Calculated properties

α-quartz SiO2(0001) with a geminal silanol density of 9.7 nm⁻², etch step (*O)SiCl3 + HCl(g) + H2O(g) → *OH + H2O(g) + SiCl4(g) (HCl breaking the last Si-O back bond, with H2O as the proton's relay; once the site has reacted with 1 HCl), 1.44 nm² slab model / r2SCAN+rVV10 (remark: not checked against measurements; a lower adsorbed state, with the proton already passed, may exist) / combined adsorption energy E_ads of both molecules in the pre-reaction complex (negative if favourable): -1.02 eV